Calculated properties

- Zn7NiCa2 (P-4m2): r2SCAN calculated band-gap energy 0.00 eV
- Ba3CaCuSi6O17 (Ama2): r2SCAN+U calculated band-gap energy 2.71 eV
- AlGa3Ni6 (P2_1/m): r2SCAN calculated band-gap energy 0.00 eV
- HoO(NO3) (Pcca): HSE06 (remark: 4f levels left out) calculated band-gap energy 4.49 eV
- CrNaCs2As2 (Ibam): HSE06 calculated band-gap energy 0.00 eV
- TiRb2Se3 (P-1): HSE06 calculated band-gap energy 2.11 eV
- InTlK2Cl6 (R3): HSE06 calculated band-gap energy 3.94 eV
- Ba3Na3As2P (P-62m): r2SCAN+rVV10 calculated band-gap energy 1.17 eV
- GaCuScY (F-43m): r2SCAN calculated band-gap energy 0.00 eV
- Ti3FeNaO8 (Cm): HSE06 calculated band-gap energy 3.93 eV
- Ga3Pt4La2Si (P-4m2): r2SCAN calculated band-gap energy 0.00 eV
- GaCo8Fe4Ge3 (R-3m): r2SCAN calculated band-gap energy 0.00 eV
- WLiFrO4 (I-4): HSE06 calculated band-gap energy 5.92 eV
- BaNa3Si3 (P6_3/m): HSE06 calculated band-gap energy 0.00 eV
- RbK2AgF4 (Cmcm): HSE06 calculated band-gap energy 4.57 eV
- Pd6Co2Fe (C2/m): HSE06 calculated band-gap energy 0.00 eV
- V4O5F7 (P1): HSE06 calculated band-gap energy 2.84 eV
- InNiCe (P-62m): r2SCAN calculated band-gap energy 0.00 eV
- Mo6ScNa9O24 (R-3): HSE06 calculated band-gap energy 5.72 eV
- MgBa2F6 (I4/mmm): GW (G₀W₀@r2SCAN) calculated band-gap energy 11.03 eV
- Pb2CeF8 (C2/m): HSE06 calculated band-gap energy 2.63 eV
- InIrSe3 (P3): r2SCAN calculated band-gap energy 0.33 eV
- PdNiTe4 (P2/m): HSE06 calculated band-gap energy 0.00 eV
- GdTl2P2S7 (C2/m): HSE06 calculated band-gap energy 3.00 eV
- CoNa2Cl4 (Pnma): HSE06 calculated band-gap energy 4.71 eV
- LaKRb2Br6 (P2_1/c): r2SCAN+rVV10 calculated band-gap energy 4.67 eV
- ReMoNdO8 (P2_1/c): HSE06 (remark: 4f levels left out) calculated band-gap energy 4.95 eV
- MgSrGe (Pnma): GW (G₀W₀@r2SCAN) calculated band-gap energy 0.55 eV
- Cu2Si (Immm): r2SCAN calculated band-gap energy 0.00 eV
- MnTl2Sb2Se6 (C2/m): HSE06 calculated band-gap energy 0.00 eV
- Zn3Sb4O6F6 (I-43m): HSE06 calculated band-gap energy 4.56 eV
- CrZnAsO6 (P4_2nm): HSE06 calculated band-gap energy 1.10 eV